Calculated properties

Zn2SiO5 (Cm, No. 8), aluminum at the zinc position (Al(Zn)), 1 in 8 by HSE06 -> substitution energy -3.7 eV
indium selenide In3Se (R-3m, No. 166), (11-20) slab, 5.9 Å film by PBEsol -> surface energy per unit area 0.4 J m⁻²
Sc3Ir2Cu (P4/mmm) by SOGGA -> electronic DOS in a window of about ±0.4 eV centered on the Fermi energy 0.503 states/eV per atom
corundum-type divanadium trioxide, nitrogen at the oxygen position (N(O)), 1 in 24 by PBEsol (remark: doubtful) -> substitution energy 2.5 eV
Co3Pd2CuSe8 (R3m), Pt substituting for Pd (4-fold site), 1 in 4 by SOGGA -> electronic DOS in a window of about ±0.4 eV centered on the Fermi energy 0.506 states/eV per atom
intermetallic Ta4Al5(110) surface (I4/mmm, No. 139), 12.5 Å film by HSE06 -> E_vac − E_F 4.5 eV
intermetallic Ti8FeCo3In4 (P1, No. 1) by PBEsol -> V/N 16 A^3/atom
Rb3NiO2, (100) film, about 9 Å thick, with K for the outermost Rb by HISS -> ionization energy 2.7 eV